Calculated properties

With ωB97M-V//ωB97X-D3(BJ), we obtain for the gas-phase dissociation Mo(O)Me⁺ → MoMe + O⁺ (remark: not checked against measurements) an energy of dissociation at 0 K of 12.25 eV.
With ωB97M-V//ωB97X-D3(BJ), we obtain for PdI$_{2}$⁻(g) → PdI⁻(g) + I(g) (remark: not checked against measurements) an energy of dissociation at 0 K of 3.21 eV.
With ωB97M-V//ωB97X-D3(BJ), we obtain for gas-phase decomposition of the Ru(OAc)$_{2}$⁻ anion to OAc⁻ and neutral Ru(OAc) (remark: not checked against measurements) an energy of dissociation at 0 K of 2.48 eV.
With ωB97M-V//ωB97X-D3(BJ), we obtain for the gas-phase dissociation IrMe(CO)4⁺ → IrMe(CO)3⁺ + CO (remark: not checked against measurements; far from the other functionals) an energy of dissociation at 0 K of 1.24 eV.
With ωB97M-V//ωB97X-D3(BJ), we obtain for the gas-phase dissociation NiCl2(cod)⁻ → NiCl(cod) + Cl⁻ (cod: 1,5-cyclooctadiene) (remark: not checked against measurements) an energy of dissociation at 0 K of 1.40 eV.
With ωB97M-V//ωB97X-D3(BJ), we obtain for the fragmentation pathway [PH$_{2}$(SiH$_{3}$)]⁺ → PH(SiH$_{3}$) + [H]⁺ (gas phase) (remark: not checked against measurements) an energy of dissociation at 0 K of 7.93 eV.
With ωB97M-V//ωB97X-D3(BJ), we obtain for the gas-phase dissociation SiCpMe⁺ → SiMe + Cp⁺ (remark: not checked against measurements) an energy of dissociation at 0 K of 4.26 eV.
Calculations on the gas-phase dissociation AlMe2(nPr)⁺ → AlMe2 + nPr⁺ (rearranged) with ωB97M-V//ωB97X-D3(BJ) (remark: not checked against measurements) yield an energy of dissociation at 0 K of 2.26 eV.
With ωB97M-V//ωB97X-D3(BJ), we obtain for the gas-phase dissociation SeEt2⁺ → SeEt + C2H5⁺ (remark: not checked against measurements) an energy of dissociation at 0 K of 2.56 eV.
With ωB97M-V//ωB97X-D3(BJ), we obtain for the gas-phase dissociation AsH(OMe)⁺ → AsH + OCH3⁺ (rearranged) (remark: not checked against measurements) an energy of dissociation at 0 K of 2.02 eV.
Calculations on the gas-phase dissociation NbF2Cl⁻ → NbFCl⁻ + F with ωB97M-V//ωB97X-D3(BJ) (remark: not checked against measurements; a ground state's spin is unsure) yield an energy of dissociation at 0 K of 5.95 eV.
With ωB97M-V//ωB97X-D3(BJ), we obtain for the fragmentation pathway [WCl$_{2}$]⁺ → WCl + [Cl]⁺ (gas phase) (remark: not checked against measurements) an energy of dissociation at 0 K of 9.50 eV.